Formula & Case & Theory & Remark & Result \\
\hline
monoclinic hafnium dioxide & indium-niobium pair (In_Hf–Nb_Hf), charge -1, spin 1/2, about C1 symmetry, nucleus: Nb with 7 O at 1.94 to 2.27 Å, part of the defect and with the most spin & HSE06 & transition-metal guests' couplings missed their lab check; much of the isotropic part may be the PAW potential's error; the PAW potential put a test molecule's isotropic part far off; the orbital term is left out, and may be large & isotropic hyperfine parameter a(⁹³Nb) -253 MHz \\
rutile tin(IV) oxide & niobium-zinc pair (Nb_Sn–Zn_Sn), charge 0, spin 1/2, about Cs symmetry, nucleus: Nb with 6 O at 1.84 to 2.10 Å, part of the defect, 4.91 Å from the atom with the most spin & DD-PBE0 on HSE06 geometries & transition-metal guests' couplings missed their lab check & isotropic hyperfine parameter a(⁹³Nb) -0.07 MHz; axial part (A∥ − A_iso)/2 of the niobium-93 hyperfine tensor 0.15 MHz \\